Calculated properties

[DFT (r2SCAN)] Rb3(N3)F2 in C2/m: enthalpy of formation = -1.50 eV/atom
[DFT (r2SCAN)] Ca6GeN2Se in Cmmm, No. 65: enthalpy of formation = -1.22 eV/atom
[DFT (PBEsol)] CsPoF5 in P4mm: enthalpy of formation = -2.40 eV/atom
[PBE+D3] TiAs2S2 in R-3m, No. 166: enthalpy of formation = -0.79 eV/atom